Formula; Space group; System; Method; d(Si–Bi) of the most stretched bond at shear strain γ = 17.5% [Å]; d(Si–Bi) of the most stretched bond at shear strain γ = 21% [Å]; d(Si–Bi) of the most stretched bond at shear strain γ = 24.5% [Å]; d(Si–Bi) of the most stretched bond at shear strain γ = 28% [Å]; d(Si–Bi) of the most stretched bond at shear strain γ = 31.5% [Å]; d(Si–Bi) of the most stretched bond at shear strain γ = 35% [Å]
Si; Fd-3m; ordered alloy with Bi on 1 of 16 Si sites, neutral Si15Bi cell of symmetry F-43m, in shear on (111) along [11-2], other stresses relaxed; DFT-r2SCAN; 2.645; 2.651; 2.659; 2.672; 2.687; 2.708